Simulation summary

Calculations on substitutional N on the O site in amorphous In-Ga-O (In:Ga = 2:1) (O site originally coordinated by two Ga (1.92, 1.93 Å) and two In (2.12, 2.17 Å), Fermi level at the CBM, relative to ½N₂ and ½O₂) with HSE06 hybrid DFT (remark: a learned potential made the glass; not checked against measurements, and a related check on crystals missed; a single hole may be bound too weakly; one site in one model) yield an energy of formation for charge state 0 of 5.15 eV. Calculations on NH₂NH adsorbed on the Rh(111) surface with 1.9 preadsorbed acetylacetonate ligands per nm² (1.57 nm² cell, acac: acetylacetonate) with RPBE//rev-vdW-DF2 (remark: the same calculation in rev-vdW-DF2 missed its lab check on clean surfaces) yield an E_f (vs. NH₃(g), H₂(g)) of 1.63 eV. With DD-PBE0, we obtain for O_i defect in amorphous In-Ga oxide, cation ratio In:Ga = 1:1 (at a site where it rests at charge 0 as a peroxide ion, with O bonded to Ga at 1.92 Å, In at 2.27 Å, and O bonded to Ga at 1.91 Å, Ga at 2.05 Å, Fermi level at the conduction band minimum, against ½O2) (remark: a learned potential made the glass; not checked against measurements, and a related check on crystals missed; a single hole may be bound too weakly; one site in one model) an energy of formation for charge state -1 of 0.26 eV. With r2SCAN+rVV10//rev-vdW-DF2, we obtain for the Ti(CH₃NCH₂)/TiSi(210) adsorption system (Si-terminated surface, crystal axes chosen so that b < c < a) (remark: the same calculation in rev-vdW-DF2 missed its lab check) a formation energy w.r.t. Ti(s) + CH₄(g) + NH₃(g) + H₂(g) of 1.99 eV. Calculations on SiH₃SiH on Si-terminated tetragonal MoSi₂(112) with RPBE//rev-vdW-DF2 (remark: the same calculation in rev-vdW-DF2 missed its lab check) yield an E_f (vs. SiH₄(g), H₂(g)) of -0.17 eV. With r2SCAN+rVV10//rev-vdW-DF2, we obtain for Zr(N(CH3)2)2Cp adsorbed on Si-terminated ZrSi2(021) (axes c < a < b) (remark: the same calculation in rev-vdW-DF2 missed its lab check) a formation energy w.r.t. Zr(s) + CH₄(g) + NH₃(g) + H₂(g) of 6.17 eV. With r2SCAN+rVV10//rev-vdW-DF2, we obtain for CH3C(O)CC(CH2)O adsorbed on Mo(110) (remark: the same calculation in rev-vdW-DF2 missed its lab check) a formation energy relative to CH₄(g), H₂O(g) and H₂(g) of 3.40 eV. Calculations on nitrogen incorporated in place of oxygen in an amorphous oxide of In, Ga and Zn in the atomic ratio 2:3:1 (O site originally coordinated by two Ga (1.94, 2.06 Å) and two In (2.23, 2.37 Å), Fermi level at the CBM, relative to ½N₂ and ½O₂) with DD-PBE0 (remark: a learned potential made the glass; not checked against measurements, and a related check on crystals missed; a single hole may be bound too weakly; one site in one model) yield an energy of formation for charge state 0 of 4.79 eV. Calculations on CH2OH adsorbed on Si-terminated IrSi(011) (axes b < a < c) with rev-vdW-DF2 (remark: this method missed its lab check) yield a formation energy relative to CH₄(g), H₂O(g) and H₂(g) of 0.80 eV. Calculations on chlorine incorporated in place of oxygen in an amorphous oxide of In, Ga and Zn in the atomic ratio 1:1:4 (O site, host d(O–Zn) = 1.94, 1.99, 2.01, 2.02 Å, EF = E_CBM, μ = ½E(Cl₂) and ½E(O₂)) with DD-PBE0 (remark: a learned potential made the glass; not checked against measurements; one site in one model; may include the glass's own relaxation) yield an energy of formation for charge state +1 of 1.15 eV and an energy of formation for charge state -1 of 2.20 eV. Calculations on cyclo[CCHCH(O)CH2CH2CH] adsorbed on Ru(0001) with RPBE//rev-vdW-DF2 (remark: the same calculation in rev-vdW-DF2 missed its lab check) yield a formation energy relative to H₂O(g), CH₄(g) and H₂(g) of 7.59 eV. Calculations on interstitial oxygen in low-density amorphous InGaZnO₄ (5.53 g/cm³) (at a site where it rests at charge 0 as a peroxide ion, with O bonded to Zn at 2.06 Å, Ga at 2.23 Å, In at 2.43 Å, and O bonded to Zn at 2.03 Å, In at 2.19 Å, Fermi level at the conduction band minimum, against ½O2) with HISS (remark: a learned potential made the glass; not checked against measurements, and a related check on crystals missed; one site in one model) yield an energy of formation for charge state 0 of 0.87 eV and an energy of formation for charge state -2 of -1.85 eV. With HSE06 hybrid DFT, we obtain for fluorine incorporated in place of oxygen in an amorphous oxide of In, Ga and Zn in the atomic ratio 10:1:1 (O site originally coordinated by Zn (2.03 Å) and three In (2.13, 2.16, 2.37 Å), EF at the CBM, referenced to ½F₂ and ½O₂) (remark: a learned potential made the glass; not checked against measurements; one site in one model) an energy of formation for charge state +1 of -1.32 eV and an energy of formation for charge state -1 of 0.02 eV. With optB88-vdW//rev-vdW-DF2, we obtain for TaF₂ surface species on an Al₃Ta(110) slab with aluminum termination (remark: the same calculation in rev-vdW-DF2 missed its lab check) a formation energy (reference species: Ta(s), HF(g), H₂(g)) of -2.25 eV. With rev-vdW-DF2, we obtain for Al(dmap)I adsorbed on Al/Ni-terminated NiAl(110) (dmap: 1-dimethylamino-2-propoxide) (remark: this method missed its lab check) a formation energy (against Al(s), CH4(g), H2O(g), NH3(g), HI(g) and H2(g)) of 0.03 eV. Calculations on interstitial oxygen near the interface between amorphous HfO₂ and the underlying amorphous InGaZnO₄ (3.9 Å into the amorphous HfO2 from interface 1, bonded to 3 Hf + 1 O at charge +2, bonded to 3 Hf at charge -2, Fermi level at the VBM of amorphous InGaZnO4, against O2 molecules) with HISS (remark: one site in one model; includes a wider rearrangement of the stack; the defect moves or rebonds away from this site; not converged with the cell's size; its depth differs with its charge; not checked against measurements) yield a formation energy for a defect charge of -2 of 4.60 eV. Calculations on interstitial H near the interface of amorphous HfO2 on amorphous In3GaZn2O8 (3.0 Å into the amorphous In3GaZn2O8 from interface 1, bonded to 1 O at charge +1, bonded to 1 Ga + 1 In at charge -1, Fermi level at the VBM of amorphous In3GaZn2O8, against H2 molecules) with HSE06 hybrid DFT (remark: one site in one model; not checked against measurements) yield a formation energy for a defect charge of +1 of -2.85 eV, a formation energy for a defect charge of 0 of 2.39 eV and a formation energy for a defect charge of -1 of 3.81 eV. With optB88-vdW//rev-vdW-DF2, we obtain for Ti(CH3CH(CH3)O)4(NH) adsorbed on N/Ti-terminated TiN(100) (remark: the same calculation in rev-vdW-DF2 missed its lab check) an E_form (ref. Ti(s), CH₄(g), H₂O(g), NH₃(g), H₂(g)) of -0.69 eV. With r2SCAN meta-GGA, we obtain for (O₂)_i in a-InZnO (In:Zn = 2:1) (at a site beside a void where it rests at charge 0 as a triplet O2 molecule, with O bonded to Zn at 2.18 Å, In at 2.62 Å, and O bonded to In at 2.59 Å, Fermi level at the conduction band minimum, against O2 gas) (remark: a learned potential made the glass; not checked against measurements, and a related check on crystals missed; without dispersion; one site in one model) an energy of formation for charge state 0 of 1.46 eV. Calculations on the CHCHCHCHCHCHCC/Cu(111) adsorption system with rev-vdW-DF2 (remark: this method missed its lab check) yield an E_f (vs. CH₄(g), H₂(g)) of 11.15 eV. Calculations on Co(PF₃)₂/CoSi(100) with mixed Co/Si termination with optB88-vdW//rev-vdW-DF2 (remark: the same calculation in rev-vdW-DF2 missed its lab check; a bond is so stretched that an adsorbate may be little more than its pieces; some starts fell apart, so it may be short-lived) yield a formation energy w.r.t. Co(s) + HF(g) + PH₃(g) + H₂(g) of -5.66 eV. With rev-vdW-DF2, we obtain for SiH₃SiH* on the Si-terminated RhSi(011) surface (MnP structure type, axes b < a < c) (remark: this method missed its lab check; some starts fell apart, so it may be short-lived) an E_f (vs. SiH₄(g), H₂(g)) of -1.37 eV. With HSE06 hybrid DFT, we obtain for O_i defect in amorphous In-Zn oxide, cation ratio In:Zn = 1:2 (at a site where it rests at charge 0 as a peroxide ion, with O bonded to Zn at 2.05 Å, Zn at 2.05 Å, Zn at 2.09 Å, and O bonded to Zn at 2.04 Å, In at 2.19 Å, Fermi level at the conduction band minimum, against ½O2) (remark: a learned potential made the glass; not checked against measurements, and a related check on crystals missed; one site in one model) an energy of formation for charge state 0 of 0.77 eV and an energy of formation for charge state -2 of -0.47 eV. With rev-vdW-DF2, we obtain for NH2 adsorbed on Ir(111) precovered with 1.9 (EtCp) per nm² (1.61 nm² cell) (remark: this method missed its lab check on clean surfaces) an E_f (vs. NH₃(g), H₂(g)) of -0.19 eV. With r2SCAN meta-GGA, we obtain for H interstitial near the nitrided SiO₂/4H-SiC interface on the polar faces (1.2 Å into the amorphous SiO2 from interface 2, the C face, (000-1), of 4H-SiC against nitrided SiO2, bonded to 1 N at charge +1, bonded to 1 O at charge -1, Fermi level at the VBM of 4H-SiC, against H2 molecules) (remark: one site in one model; the H stays a proton, with its electrons on the stack's own atoms; not checked against measurements) a formation energy for a defect charge of 0 of 0.60 eV and a formation energy for a defect charge of -1 of 2.10 eV. With r2SCAN meta-GGA, we obtain for an O vacancy near the interface of amorphous Hf0.5Zr0.5O2 on amorphous SiO2 (5.6 Å into the amorphous Hf0.5Zr0.5O2 from interface 1, at a site bonded to 3 Zr, Fermi level at the VBM of amorphous Hf0.5Zr0.5O2, against O2 molecules) (remark: one site in one model; not converged with the cell's size; a lower structure may be missing; not checked against measurements) a formation energy for a defect charge of +2 of -0.77 eV. With HSE06 hybrid DFT, we obtain for substitutional N on the O site in amorphous In-Ga-O (In:Ga = 1:5) (O site with bonds to Ga (1.87, 1.94 Å) and In (2.16 Å) before defect formation, εF at the CBM, μ = ½E(N₂) and ½E(O₂)) (remark: a learned potential made the glass; not checked against measurements, and a related check on crystals missed; one site in one model; includes a lasting rearrangement of the glass) an energy of formation for charge state +1 of 5.77 eV. Calculations on CoH(PF3)2 adsorbed on Co(0001) with RPBE//rev-vdW-DF2 (remark: the same calculation in rev-vdW-DF2 missed its lab check; some starts fell apart, so it may be short-lived) yield a formation energy w.r.t. Co(s) + HF(g) + PH₃(g) + H₂(g) of -2.73 eV. With RPBE//rev-vdW-DF2, we obtain for SiH2CH2CHCH2 adsorbed on Si-terminated PtSi(011) (axes b < a < c) (remark: the same calculation in rev-vdW-DF2 missed its lab check) a formation energy relative to CH₄(g), SiH₄(g) and H₂(g) of 2.38 eV. Calculations on CCCC adsorbed on Al-terminated Al3Ti(110) with RPBE//rev-vdW-DF2 (remark: the same calculation in rev-vdW-DF2 missed its lab check) yield an E_f (vs. CH₄(g), H₂(g)) of 8.37 eV. Calculations on interstitial Cl in amorphous In-Zn oxide (In:Zn = 5:1) (at a site where it rests at charge -1 as a chloride ion, with Cl bonded to In at 2.57 Å, In at 2.68 Å, In at 2.95 Å, Fermi level at the conduction band minimum, against ½Cl2) with HSE06 hybrid DFT (remark: a learned potential made the glass; not checked against measurements; one site in one model) yield an energy of formation for charge state -1 of 0.17 eV. Calculations on a substitutional fluorine impurity (F_O) in amorphous In₂O₃ (O site, host d(O–In) = 2.09, 2.14, 2.21, 2.27 Å, EF = E_CBM, μ = ½E(F₂) and ½E(O₂)) with HSE06 hybrid DFT (remark: a learned potential made the glass; not checked against measurements; one site in one model) yield an energy of formation for charge state +1 of -1.55 eV.